{"formula": "HfMnAl5", "sg": "P4/mmm", "xc": "r2SCAN meta-GGA", "computed band gap in the presence of spin-orbit coupling [eV]": 0.00}
{"formula": "Hf5O2", "sg": "C2/c", "xc": "r2SCAN meta-GGA", "E_form [eV per atom]": -1.64}
{"formula": "FeTeBr7", "sg": "P1", "xc": "r2SCAN+U+rVV10", "ΔE_hull [meV atom⁻¹]": 22, "density ρ [g/cm³]": 4.16, "DFT+SOC formation energy [eV per atom]": -0.487}
{"formula": "ZrNiIn", "sg": "P-62m", "xc": "r2SCAN meta-GGA", "stiffness coefficient c11 [GPa]": 220, "stiffness coefficient c12 [GPa]": 89.3, "stiffness coefficient c13 [GPa]": 105, "stiffness coefficient c33 [GPa]": 187, "stiffness coefficient c44 [GPa]": 96.8}